Formula  Space group  Functional  Magnetic moment per atom [Bohr magnetons per atom]
FeMn3TiSc  #12  r²SCAN  0.6
Sc3Ga2  Immm  r²SCAN  0.2
KMoO2(PO4)  Fddd  r2SCAN+rVV10  0.0
Fe3Mn2F15  #15  r²SCAN  0.0